[LC-ωPBE-D3(BJ)/SMD//B3LYP-D4] HF-assisted hydrolysis of the Si–O bond in the SiO2 cluster model Si(OSiH3)3-OH in aqueous solution, microsolvated by 3 extra waters, 1 mol/L etchant, associative route (remark: this method missed its lab check): ΔG‡ at 25 °C (maximum rise in G from the reactants or any prior minimum) = 82.9 kJ/mol, log10(k_Eyring/s⁻¹) per bond at 25 °C with 1 mol/L etchant = -1.7
[r2SCAN] Mo [Im-3m], substitutional Cu-Cl pair (both on Mo sites), 108 sites, pair separation 2.98 Å, site-to-site distance 2.73 Å, zero shared host neighbours: minimum Cl-Mo distance = 2.51 Å, Cl off-site displacement = 0.39 Å
[HSE06] theta-Al2O3, (N_O + F_O) complex, charge +1, spin 1/2, on the O site with 3 Al at a mean 1.83 Å and the O site with 3 Al at a mean 1.79 Å, about C1 symmetry, nucleus: O with 3 Al at 1.73 to 1.90 Å, 2.84 Å from the atom with the most spin: ¹⁷O principal hyperfine coupling constant (smallest in magnitude) = -1.49 MHz, principal component of A(¹⁷O) with the second-largest magnitude = -1.53 MHz, principal component of A(¹⁷O) with the largest absolute value = -14.8 MHz, A_iso^core(¹⁷O) = 3.38 MHz
[r²SCAN+rVV10 with HSE06 band edges] B3 AlSb, Re_Al (remark: such peaks were too low in GaN): free-to-bound emission peak (radiative electron capture, initial q = +1) = 1.27 eV
[PBEsol on r²SCAN geometries] RhSi [Pnma], Pd migration by the interstitial mechanism, axes b < a < c (remark: not checked against measurements): diffusion barrier along [010] = 0.59 eV, barrier to long-range 3D migration = 1.82 eV, solution energy at the highest saddle point, relative to bulk Pd = 3.46 eV, E_int − E_min, with E_int for the true interstitial and E_min for the lowest-energy form, on a host site = 0.16 eV, activation energy for migration as a true interstitial, with no stop on a host atom's site = 1.62 eV
[DD-PBE0 on HSE06 geometries] wurtzite GaN [P6_3mc], (Fe_Ga + As_N) complex, charge 0, spin 5/2, about C3v symmetry, nucleus: Ga with 4 N at 1.93 to 1.97 Å, 2.89 Å from the atom with the most spin, mean of 3 alike (remark: the isotropic part lacks core polarization): Fermi contact term for ⁶⁹Ga = 6.29 MHz, Ga-69 dipolar hyperfine constant A_dip (A∥ = A_iso + 2A_dip) = 0.83 MHz
[HISS] monoclinic ZrO2 [P2_1/c], vanadium dopant on a zirconium site, spin magnetic moments of 2 and 3 μB in charge states -1 and -2, respectively (remark: such values missed their lab check): reorganization energy in charge state -1, from the optimized geometry of charge state -2 = 1.15 eV, Huang-Rhys parameter for charge state -1, from the relaxed geometry of charge state -2 = 22, ħΩ (charge -1, -1/-2 configuration coordinate) = 45 meV, reorganization energy in charge state -2, from the optimized geometry of charge state -1 = 1.19 eV, Huang-Rhys parameter for charge state -2, from the relaxed geometry of charge state -1 = 25, ħΩ (charge -2, -1/-2 configuration coordinate) = 43 meV
[r²SCAN+rVV10//rev-vdW-DF2] the reaction Pt(PF3)2* → Pt(PF3)* + PF3* on Si-terminated PtSi(011) (axes b < a < c) precovered with 10.1 Si per nm², 1.58 nm² cell (remark: the same calculation in rev-vdW-DF2 missed its lab check on clean surfaces' barriers; it binds differently on the clean surface): ΔETS relative to the clean surface (gas-phase reference for both) = -0.49 eV
[r2SCAN] indium zinc oxide (amorphous, 5 In per 1 Zn), 9 O atoms (those within 4 Å of the defect) at an O vacancy (charge +2; the missing O was bonded to 3 In; nearest metals In at 2.3 Å, In at 2.5 Å, In at 2.8 Å, In at 3.2 Å and In at 3.2 Å) (remark: not checked against measurements; a learned potential made the glass; without the cell's charged background, about 0.2 eV higher per unit of positive charge): average defect-induced change in the initial-state O 1s binding energy of the same atoms = 0.28 eV
[PBEsol] lone Mn ad-atom on Ag(110) (remark: the same calculation in r2SCAN+rVV10 missed its lab check on barriers): ΔE_hop, easy direction = 0.201 eV, hopping diffusion barrier E_hop along the next-easiest direction after the easiest = 1.126 eV, barrier for replacement of a surface-layer atom by the adatom (exchange process) = 0.195 eV
[r²SCAN ΔSCF] indium gallium oxide (amorphous, 1 In per 5 Ga), Ga atom (with a share of the trapped electrons; neighbours O at 1.86, 1.90 and 1.99 Å; nearest metal Ga at 2.41 Å; 3.02 Å from the defect) at interstitial H (charge -1; as a hydroxyl; nearest metals Ga at 2.6 Å, Ga at 2.7 Å, Ga at 2.8 Å, Ga at 2.9 Å and Ga at 3.0 Å) (remark: not checked against measurements; a learned potential made the glass; metals trap two of the electrons, and in HSE06 such forms are almost never as stable as charge +1; includes a lasting rearrangement of the glass; without the cell's charged background, about 0.2 eV higher per unit of positive charge): Ga 2p core-level binding energy shift relative to the Ga average in the defect-free film = -0.56 eV
[binary-encounter-Bethe (BEB) theory on G0W0 levels//ωB97X-D3(BJ)] gaseous Sn(allyl), name: (allyl)tin (remark: not checked against measurements): total electron impact ionisation cross-section at 8 eV = 0.543 Å², total electron impact ionisation cross-section at 10 eV = 1.51 Å², total electron impact ionisation cross-section at 12 eV = 2.77 Å², total electron impact ionisation cross-section at 15 eV = 4.54 Å², total electron impact ionisation cross-section at 20 eV = 7.50 Å², total electron impact ionisation cross-section at 30 eV = 11.1 Å²
[HISS] an O vacancy with added 2 F near the interface of SiO2 on the polar faces of 4H-SiC, 0.7 Å into the amorphous SiO2 from interface 2, the C face, (000-1), of 4H-SiC against SiO2 (remark: one site in one model; a metastable level in HSE06; its depth differs with its charge; the same calculation in HSE06 missed its lab check): thermodynamic charge-state transition energy (0/-1) measured from the valence band top of 4H-SiC = 2.99 eV, thermodynamic charge-state transition energy (-1/-2) measured from the valence band top of 4H-SiC = 2.95 eV
[HSE06+D3(BJ)] O vacancy near the interface of an amorphous HfO2 layer on a WS2 monolayer, distance from interface 1 into the amorphous HfO2: 1.1 Å (remark: one site in one model; shallow levels aren't counted; the defect moves or rebonds away from this site; a lower structure may be missing): stable net charge for a Fermi energy anywhere between the band edges of the WS2 monolayer = 2 e
[binary-encounter-Bethe (BEB) theory on G0W0 levels//ωB97X-D3(BJ)] gaseous CuI2, name: copper diiodide (remark: not checked against measurements): kiz (Maxwellian, Te = 2 eV) = 6.9e-16 m³/s, kiz (Maxwellian, Te = 3 eV) = 4.9e-15 m³/s, kiz (Maxwellian, Te = 5 eV) = 2.7e-14 m³/s, kiz (Maxwellian, Te = 10 eV) = 1.2e-13 m³/s
[r²SCAN+rVV10] short-circuited TiN(111)/HfO2(001)/TiN(111) capacitor with a polar Pca2_1 film and N-terminated electrodes, 8 cation planes thick, rock-salt TiN strained to fit the film, abrupt single-domain model, polarization counted from cubic fluorite, at the interface that the polarization points toward (remark: not checked against measurements; an electrode reconstructed; the film reconstructed here): distance along the interface normal from the film's last cations to the 1st electrode layer = 2.12 Å, rumpling of the electrode's first atomic plane = 0.16 Å, Bader charge per unit area of the electrode half nearer the interface = -3.46 e/nm², average Bader charge of the film's outermost O atoms = -1.25 e, largest outward offset of the film's O from its terminal cation layer = 0.51 Å
[r²SCAN with half a core hole] amorphous InGaZnO4 (cooled at 3 K/ps), O atom (neighbours Zn at 2.03 Å (which has 5 O), In at 2.11 Å (5 O), In at 2.19 Å (6 O), Zn at 2.21 Å (5 O)), defect-free, quenched sample 5, 1 eV broadening, energy scale calibrated to ZnO's measured peak (remark: not checked against measurements; a learned potential made the glass): peak absorption cross section at the oxygen K edge (1st peak out of 3) = 1.02 Mb, O K-edge absorption cross section at the 2nd of 3 peaks = 1.12 Mb, photoabsorption cross-section σ at the 3rd of 3 O K-edge peaks = 0.39 Mb
[r2SCAN] zinc blende AlN with Sr on 4.17% of the cation sites and Ti on 4.17% of the cation sites, stress-free, one quasi-random Al44Sr2Ti2N48 cell (remark: not checked against measurements): a = 4.427 Å
[r2SCAN] Pd2Al3 [P-3m1], free-standing [10-10] NW (diameter 0.74 nm), 20 atoms per unit cell, composition Al12Pd8 (remark: partly reconstructed from the ideal cut; a lower structure may have been missed): mean bond-length relaxation (d_relaxed − d_ideal)/d_ideal from the ideal cut = 5.3 %, maximum transverse internuclear separation d_max in the wire = 6.1 Å
[r2SCAN] c-BN, (V_B + Si_B) complex, charge-state-specific ground-state geometry (remark: not checked against measurements): V_rel (q = -1, EF = VBM) = 8.2 Å^3, trace of the relaxation volume tensor for q = -1, EF at the CBM = 7.6 Å^3, lower bound over defect orientations of the formation energy change per unit tensile biaxial strain in the (001) plane, charge -1, Fermi level at VBM = -334 meV/%, upper bound over defect orientations of the formation energy change per unit tensile biaxial strain in the (001) plane, charge -1, Fermi level at VBM = -275 meV/%, strain sensitivity of the defect formation energy under [110] uniaxial tensile stress, signed minimum over orientations (q = -1, Fermi level at VBM) = -193 meV/%, formation energy change per unit tensile strain under [110] uniaxial stress, highest value over orientations, q = -1, EF at the valence band maximum = -84 meV/%
[PBE0-D3(BJ) on r²SCAN+rVV10 geometries] amorphous SiOCN with 11 at.% H (Si40O40N18C10H14 model), reaction Si-C + CH3OH → Si-OCH3 + H-C of one molecule with one Si-C bond, single representative site, bond length 1.88 Å, nearest neighbors 2 O, 1 N and 1 C for the attacked Si and 2 H and 2 Si for the leaving C, whose other bonds lie at 106°, 106° and 129° to the breaking bond (remark: the glass is a bond-switching model): computed supercell bandgap at the Γ point prior to insertion of the molecule = 6.04 eV, computed supercell band gap at Γ with the unreacted molecule nearby = 6.18 eV, computed gamma-point energy gap of the simulation cell at the TS geometry = 6.02 eV, computed supercell band gap at Γ in the product state = 6.00 eV
[PBEsol] tetragonal (P42/nmc) ZrO2 with Sc on 6.25% of the cation sites and H on 3.12% of the anion sites, stress-free, one quasi-random Zr30Sc2O62H2 cell (remark: the same calculation in r2SCAN+rVV10 missed its lab check): energy relative to the polar orthorhombic Pca2_1 phase = 22.1 meV per formula unit
[rev-vdW-DF2] the reaction Co(Me-amd)2* → Co(CH3NC(CH3)NCH2)(Me-amd)* + H* on Co/Si-terminated CoSi(100) precovered with 14.1 Si per nm², 1.56 nm² cell, Me-amd: N,N'-dimethylacetamidinate (remark: this method missed its lab check on clean surfaces' barriers; the surface itself rearranges): barrier height from the adsorbed reactant to the transition state = 1.38 eV, apparent activation energy relative to the gas-phase reactant = -2.63 eV
[optB86b-vdW on r²SCAN geometries] Ti2N [P4_2/mnm], Ir_Ti (remark: not checked against measurements): dissolution energy of Ir with elemental bulk Ir and Ti as reference states = 2.26 eV